Calculated properties

Within r²SCAN, Y6Mg5In (Cmmm) is found to have a reflectivity (450 nm) of 52 %, a reflectivity (550 nm) of 53 %, a reflectivity (633 nm) of 54 % and a reflectivity (650 nm) of 54 %.
V2Co2GaSb (I-42d) was studied in r²SCAN, where its ⟨q_Bader⟩(V) equals 1.09 e, its ⟨q_Bader⟩(Co) equals -0.95 e, its ⟨q_Bader⟩(Ga) equals -0.03 e and its ⟨q_Bader⟩(Sb) equals -0.25 e.
Within r2SCAN+U, MnAsO4·H2O (C2/c) is found to have a Mn 3d orbital occupancy per atom of 4.9, a band center ε_3d − E_VBM of occupied Mn states of -3.13 eV, a H 1s orbital occupancy per atom of 0.4, a band center ε_1s − E_VBM of occupied H states of -7.22 eV, an As 4s orbital occupancy per atom of 0.5 and a band center ε_4s − E_VBM of occupied As states of -8.98 eV.
Within r²SCAN, Ba2NiZn4 (I4/mmm) is found to have a N(EF) of 0.70 per eV per atom.
Within r²SCAN, Ba2CuGa7 (P4mm) is found to have a bulk modulus K of 56 GPa.
Within r2SCAN+U, Mn2FeSnO6 (P1) is found to have a bulk modulus K of 180 GPa.
Within r²SCAN, Pd8BiP2 (C2/m) is found to have a ⟨q_Bader⟩(Pd) of -0.08 e, a ⟨q_Bader⟩(Bi) of 0.54 e and a ⟨q_Bader⟩(P) of 0.06 e.
Within r²SCAN, La3Pd2Zn2Si4 (Immm) is found to have an unscreened Drude plasma energy of 3.39 eV, a lowest of the three principal unscreened plasma energies of 2.83 eV, a lowest volume plasmon energy Ep of 13.80 eV, an opaque-surface solar absorptance α_sol of 48 %, a luminous transmittance T_lum for a 10 nm thin film of 32 % and a hyperbolic window width of 0.00 eV.
Within r2SCAN+rVV10, Na3LaEr2Te6 (C2/m) is found to have a La 5d orbital occupancy per atom of 1.9, a La 4f orbital occupancy per atom of 0.2, a band center ε_4f − E_VBM of occupied La states of -1.02 eV, an Er 5d orbital occupancy per atom of 1.8, a Te 5s orbital occupancy per atom of 1.7 and a band center ε_5s − E_VBM of occupied Te states of -10.13 eV.
Within r2SCAN+U, CrV3O8 (Cm) is found to have a bulk-to-shear modulus ratio of 2.33, a longitudinal sound velocity vL of 8.18 km/s, a speed of sound (transverse waves) of 4.28 km/s, a Debye sound velocity vD of 4.79 km/s, a T_Debye of 634 K and a κ_min of 1.8 W/(m·K).
Mo3CrRh4 (I4/mmm) was studied in r²SCAN, where its ρλ along the worst axis equals 13.4 ×10⁻¹⁶ Ω m².
Within r²SCAN, Li3CrNp2Se6 (C2/m) is found to have an effective density of states in the valence band at room temperature of 2.7e+19 per cm³, a splitting between the top valence band and the next same-spin band of 0.27 eV and a ΔE to VB top of opposite spin of 1.45 eV.
Within r2SCAN+U+rVV10, TlPbCrCl6 (P312) is found to have a cell volume per atom of 30 Å³/atom.
WH (P63/mmc) was studied in r²SCAN, where its cell volume per atom equals 9 Å³/atom.
Sc2NiPd (P4/mmm) was studied in r²SCAN, where its imaginary dielectric function ε2 (interband only) at 0.5 eV equals 5.0, its imaginary dielectric function ε2 (interband only) at 0.75 eV equals 14, its imaginary dielectric function ε2 (interband only) at 1 eV equals 13, its imaginary dielectric function ε2 (interband only) at 1.25 eV equals 6.9, its imaginary dielectric function ε2 (interband only) at 1.5 eV equals 5.2 and its imaginary dielectric function ε2 (interband only) at 2 eV equals 7.5.
C14H24N6O12S2Zn (P-1) was studied in r2SCAN+rVV10, where its conduction-band effective mass equals 13.00 m₀.
Within r²SCAN, Li2PaTiS4 (P2/m) is found to have a cell volume per atom of 19 Å³/atom.
Within r2SCAN+rVV10, CmSb3S6 (P2_1/m) is found to have a maximum local spin magnetic moment μ_spin within a sphere of 6.73 Bohr magnetons.
The 121Sb Mössbauer spectrum of Ba2Pt2Sb (C2/c) was studied in r2SCAN+rVV10, where its isomeric shift of Sb referred to InSb equals 0.97 mm/s, its e²qQ for Sb equals -7.50 mm/s, its Vzz at the Sb nucleus equals 17.1 ×10²¹ V/m² and its ηQ(Sb) equals 0.60.
Sr3Mn2Cu2Sb4 (P-3m1) was studied in r2SCAN+rVV10, where its magnitude of ms(Mn) with SOC equals 4.22 Bohr magnetons.
Within r²SCAN, Ca4Ag3Sn (Pmm2) is found to have a reflectivity (450 nm) of 58 %, a reflectivity (550 nm) of 60 %, a reflectivity (633 nm) of 62 % and a reflectivity (650 nm) of 62 %.
sodium cobalt pyrophosphate (P4_2/mnm) was studied in r2SCAN+U, where its splitting between the top valence band and the next same-spin band equals 0.00 eV.
C11H19NO (P2_1) was studied in r2SCAN+rVV10, where its electron effective mass along [010] equals 1.7 m₀, its electron effective mass m* along a direction tilted 4° from the reciprocal axis a* equals 4.5 m₀ and its me* at 4° from c equals 34 m₀.
ScAlCr2S6 (R3) was studied in r²SCAN, where its elastic constant C15 equals -5.7 GPa.